DFT results

[MACE-MPA-0 (machine-learned potential)] Co2Pt8ZnCd (I4/mmm): compression modulus = 214 GPa
[GGA-PBEsol] Pt2Ag3Au3 (Fmmm, orthorhombic): compression modulus = 176 GPa
[GGA-PBEsol] SrCuGa2Sn (Imm2, orthorhombic): compression modulus = 61 GPa
[GGA-PBEsol] CaMgSe2 (R3m): compression modulus = 57 GPa